First-principles data

With r2SCAN molecular dynamics, we obtain for the recoil ejection of Mo from the surface of ML MoS₂:F (F in place of S, 1.4 per nm²) (kick along the outward normal to Mo, 5 Mo-S and 1 Mo-F bonds to the surface, 1.58 Å below the highest atom, 1.40 nm² cell at 0 K, one trajectory at 17.59 eV recoil) a restoring force F acting on the recoiling Mo atom at 9.12 fs of 12.31 eV/Å, a restoring force F acting on the recoiling Mo atom at 20.53 fs of 7.55 eV/Å, a restoring force F acting on the recoiling Mo atom at 34.86 fs of 1.10 eV/Å, a restoring force F acting on the recoiling Mo atom at 47.66 fs of 0.60 eV/Å, a restoring force F acting on the recoiling Mo atom at 63.47 fs of 1.09 eV/Å and a restoring force F acting on the recoiling Mo atom at 77.3 fs of 2.02 eV/Å.